DFT results

crystal, space group, functional, maximum long-time d-shell magnetic moment in the paramagnetic phase [μB], largest equal-time local magnetic moment of any d shell [μB]
RbVSe2, "Fddd, #70", PBEsol+DMFT, 0.984, 1.963